First-principles data

RPBE at r2SCAN's lattice gives a nearest-neighbor In_Zn–H_i pair in zinc(II) selenide (ZnSe) (trigonal C_3v center, charge q = 0) a bond length H-In (at the defect, 64-site cell, one k-point) of 1.817 Å.